Calculated properties

TASK gives near-interface W_In plus H in an a-Al2O3/a-In3GaZn2O8 stack (6.5 Å into the a-In3GaZn2O8 from interface 1) (remark: one site in one model; the glass itself may hold the carrier; the same calculation in HSE06 missed its lab check) a thermodynamic charge-state transition energy (+4/+3) measured from the valence band top of amorphous In3GaZn2O8 of 1.32 eV. DFT (r2SCAN) gives interstitial O near the interface of amorphous HfO2 on amorphous In3GaZn2O8 (5.9 Å into the amorphous HfO2 from interface 1, bonded to 2 Hf + 1 O at charge +2, bonded to 3 Hf at charge -2) (remark: one site in one model; one charge is only metastable; the glass itself may hold the carrier; includes a wider rearrangement of the stack; the defect moves or rebonds away from this site; not converged with the cell's size; the same calculation in HSE06 missed its lab check) a thermodynamic charge-state transition energy (+2/0) measured from the valence band top of amorphous In3GaZn2O8 of -0.61 eV.